Task: estimate the HSE06 ΔSCF on r2SCAN geometries result for the metal atom (of those within 4 Å) whose 1s level changes most at interstitial H (charge +1) in amorphous In-Zn mixed oxide with a molar In-to-Zn ratio of 1:5 (remark: not checked against measurements; a learned potential made the glass; some sites include a lasting rearrangement of the glass).
Answer: 1-sigma scatter of the Zn 2p core-electron binding energy shift (ΔCEBE) across 25 sites where the atom concerned is zinc 0.32 eV

Q: What does HSE06 ΔSCF on r2SCAN geometries give for a metal with a share of the trapped electrons at interstitial H (charge -1; with two electrons trapped on metals) in a-InGaZnO (In:Ga:Zn = 1:1:2) (remark: not checked against measurements; a learned potential made the glass; some sites may ionize in a larger cell; most sites include a lasting rearrangement of the glass; most sites are probably less stable than at charge +1)?
A: The 1-sigma scatter of the Zn 2p core-electron binding energy shift (ΔCEBE) across 11 sites where the atom concerned is zinc is 0.32 eV.

Task: estimate the r2SCAN ΔSCF result for the nearest metal to an H on metal at interstitial H (charge -1) in a-InGaZnO (In:Ga:Zn = 2:3:1) (remark: not checked against measurements; a learned potential made the glass; some sites include a lasting rearrangement of the glass; most sites probably have a lower form).
Answer: 1-sigma scatter of the Zn 2p core-electron binding energy shift (ΔCEBE) across 6 sites where the atom concerned is zinc 0.38 eV